Computed values

vanadium pentoxide (space group P4/nmm, No. 129)
functional: r2SCAN+rVV10
theoretical density: 3.48 g/cm³
energy above the lowest-energy combination of other phases: 21 meV/atom
cohesive energy E_c: 5.92 eV atom⁻¹
measured: V2O5 (Pmmn): cohesive energy = 5.6292 eV per atom (0 K); V2O5 (rhombic, Pmmn): density = 3.357 g/cm³ (291 K)

TlSe-type InGaTe2
functional: r2SCAN+rVV10
theoretical band gap: 0.00 eV

sodium tetrachlorogallate (space group I-42m, No. 121)
functional: hybrid DFT (HSE06)
theoretical smallest direct band-gap energy E_g,dir: 6.00 eV

Ca2Sn5Sb (space group P4/mmm, No. 123)
functional: r2SCAN, for the best-conducting or the mean polarisation
ħω_p of the lowest plasmon (most conductive polarisation or polarisation average): 13.61 eV

Cs2AgAuI4 (space group Cm, No. 8)
functional: at 0 K, r2SCAN+rVV10
max. clamped EO coefficient r_ij: 9.88 pm/V
clamped n³r along the optimal direction: 68.2 pm/V
highest ratio of constant-strain n³r to relative permittivity along the field: 8.50 pm/V

Rb2CuAlSb2 (space group Pmmn, No. 59)
functional: hybrid DFT (HSE06)
theoretical band gap: 0.60 eV

thenardite-type cadmium orthosilicate
functional: hybrid DFT (HSE06)
theoretical band gap: 3.21 eV

Zn2PCl (space group Pna21, No. 33)
functional: evGW0 from r2SCAN
minimum direct band gap (evGW0): 3.64 eV

rubidium hexafluorostannate (space group P-3m1, No. 164)
functional: r2SCAN, of the electrons alone, at long wavelengths
optical refractive index: 1.449
birefringence Δn: 0.015

CsGeIBr2 (space group P212121, No. 19)
functional: hybrid DFT (HSE06)
theoretical smallest direct band-gap energy E_g,dir: 3.52 eV
theoretical E_g^SOC: 3.27 eV

K5AgBi2 (space group R-3m, No. 166)
functional: r2SCAN+rVV10
cell volume per atom: 38.1 Å3/atom

NbTc2Si (space group Fm-3m, No. 225)
functional: time-dependent LDA
energy loss at the strongest EEL peak by time-dependent density functional theory: 24.0 eV